Simulation summary

Ta2CrMn2Co (C2/m, No. 12)
functional: r2SCAN
bulk modulus B0: 269 GPa

NaCuHgSnSSe3 (P1, No. 1)
functional: PBEsol
bulk modulus B0: 43 GPa

PbNbP2O8 (C2/m, No. 12)
functional: PBEsol
bulk modulus B0: 69 GPa

Sc2MoAl3 (R-3m)
functional: PET-OMat-S (machine-learned potential)
bulk modulus B0: 101 GPa

ZnHfO3 (R3c, No. 161)
functional: r2SCAN
bulk modulus B0: 184 GPa

Cd2HgZnS4 (P-4m2, No. 115)
functional: PET-MAD-S 1.6 (machine-learned potential)
bulk modulus B0: 62 GPa

NbNiSn (F-43m)
functional: MACE-MPA-0 (machine-learned potential)
bulk modulus B0: 168 GPa

PbCd3Se2Te2 (Cm, No. 8)
functional: PBEsol
bulk modulus B0: 32 GPa

Cd2Mg4S5Se (R3m)
functional: PET-OMAD-S (machine-learned potential)
bulk modulus B0: 55 GPa

Zr2RuN3 (P-3m1, No. 164)
functional: PET-OMat-S (machine-learned potential)
bulk modulus B0: 262 GPa

BaCaSb (P4/nmm, No. 129)
functional: PBEsol
bulk modulus B0: 30 GPa

Au2CdSiSe2Te2 (C2, No. 5)
functional: SevenNet-0+D3(BJ) (machine-learned potential)
bulk modulus B0: 42 GPa

CaAu2Se2 (P-3m1)
functional: LDA
bulk modulus B0: 60 GPa

ZnCdO4 (P21/c, No. 14)
functional: MACE-MPA-0 (machine-learned potential)
bulk modulus B0: 126 GPa

TaTi2SiC4 (P3m1, No. 156)
functional: HSE06
bulk modulus B0: 198 GPa

MgY2ScP (P4/mmm, No. 123)
functional: HISS
bulk modulus B0: 63 GPa

YZnNS (R-3m, No. 166)
functional: HSE06+D3(BJ)
bulk modulus B0: 61 GPa

ThTeF2 (Pmmn, No. 59)
functional: PBEsol
bulk modulus B0: 100 GPa

Ba2TlNbO6 (I4/m, No. 87)
functional: r2SCAN
bulk modulus B0: 140 GPa

TiAg2 (P4/nmm, No. 129)
functional: PBEsol
bulk modulus B0: 122 GPa

NbCoMo4 (Cmm2)
functional: SevenNet-l3i5 (machine-learned potential)
bulk modulus B0: 236 GPa

Ti2ZnSn (P4/mmm, No. 123)
functional: HSE06
bulk modulus B0: 111 GPa

Sn3Ge8C (P3m1, No. 156)
functional: MACE-MPA-0 (machine-learned potential)
bulk modulus B0: 57 GPa

BaSrAg4S4 (C2/m, No. 12)
functional: PET-OMAD-S (machine-learned potential)
bulk modulus B0: 59 GPa

PbCd3TeSSe2 (Cm, No. 8)
functional: PBEsol
bulk modulus B0: 29 GPa

SbAlF6 (R-3, No. 148)
functional: PET-OMat-S (machine-learned potential)
bulk modulus B0: 18 GPa

InSnO2 (R-3m, No. 166)
functional: SevenNet-0 (machine-learned potential)
bulk modulus B0: 102 GPa

Ag2CdGeS2Te2 (Fmm2, No. 42)
functional: PBEsol
bulk modulus B0: 54 GPa

KRb2P (Fm-3m)
functional: r2SCAN
bulk modulus B0: 16 GPa

Co4As3PSeS3 (R3)
functional: PET-OMat-S (machine-learned potential)
bulk modulus B0: 132 GPa

MoNi (P4/mmm, No. 123)
functional: HSE06
bulk modulus B0: 263 GPa

TiV2CN2 (P-3m1)
functional: PET-OMAD-S (machine-learned potential)
bulk modulus B0: 270 GPa